First-principles data

With r²SCAN on r²SCAN+rVV10 geometries, we obtain for an unsupported 6-cation-layer (010) slab cleaved from ferroelectric o-ZrO2 (Pca21) (bare slab, polar direction along c) (remark: not checked against measurements) a surface energy γ (mean of both faces) of 1.86 J m⁻², a relative energy ΔE referenced to monoclinic P21/c bulk of 569.4 meV per cation, a ΔE_bulk of the parent phase relative to the m-phase (P21/c) of 50.0 meV per cation and an unsigned vacuum potential jump ΔV_vac between opposite faces of 0.00 eV.

Calculations on a free-standing (011) film of 8 cation layers cut from polar orthorhombic (Pca21) Hf0.5Zr0.5O2 (polar axis c, Hf and Zr in alternate planes, with 1 × (Cl⁻ added on the positive face and H⁺ added on the negative face) per 37 Å² cell) with LDA on r²SCAN+rVV10 geometries (remark: not checked against measurements) yield a surface energy γ (mean of both faces, relative to the crystal and free HCl at 0 K) of 1.18 J m⁻², a relative energy (references: bulk monoclinic P21/c and free HCl, 0 K) of 387.7 meV per cation and a ΔE_bulk of the parent phase relative to the m-phase (P21/c) of 43.3 meV per cation.

Calculations on a free-standing (100) film of 8 cation layers cut from tetragonal (P42/nmc) HfO2 (indexed on a 3.6 × 3.6 × 5.2 Å cell, with 1 × (O replaced by 2 Cl) on each face per 37 Å² cell) with LDA on r²SCAN+rVV10 geometries (remark: not checked against measurements; it may have no barrier to the lower form; only metastable) yield a surface energy γ (mean of both faces, relative to the crystal and free HCl and H2O at 0 K) of 0.65 J m⁻², a relative energy (references: monoclinic P21/c bulk, free HCl and free H2O, 0 K) of 301.4 meV per cation and an unsigned vacuum potential jump ΔV_vac between opposite faces of 0.00 eV.

Calculations on a freestanding (101)-oriented rutile SnO2 (P42/mnm) film 6 cation layers thick (relaxed in-plane lattice parameters, as-cut surface areas, clean surfaces) with one-shot HSE06 on r²SCAN+rVV10 orbitals and geometries (remark: not checked against measurements) yield a surface energy γ (mean of both faces) of 1.61 J m⁻² and an E − E_bulk(rutile, P42/mnm) of 455.0 meV per cation.

With r²SCAN+rVV10, we obtain for an unsupported (100) nanosheet of 4 cation layers taken from the Pbcn polymorph of TiO2 (isostructural with α-PbO2) (hkl relative to a 4.5 Å × 5.5 Å × 4.9 Å cell, unpassivated) (remark: not checked against measurements) a surface energy γ (mean of both faces) of 1.71 J m⁻² and an unsigned vacuum potential jump ΔV_vac between opposite faces of 0.00 eV.